First-principles data

4H-SiC (space group P63mc), Ru on Si's site, 4H polytype, charge +1, spin 1/2, on the hexagonal site of Si, about C1 symmetry, nucleus: Ru with 4 C at 1.95 to 1.97 Å, part of the defect and with the most spin | HSE06 hybrid DFT (remark: transition-metal guests' couplings missed their lab check; sensitive to the k-mesh; rough, as it's sensitive to the k-mesh; the orbital term is left out, and may be large) | principal ¹⁰¹Ru hyperfine value (smallest in size) -2.95 MHz | principal ¹⁰¹Ru hyperfine value (middle in size) 46.0 MHz | principal ¹⁰¹Ru hyperfine value (largest in size) 99.8 MHz | core-polarization part of the isotropic ¹⁰¹Ru hyperfine coupling 18.8 MHz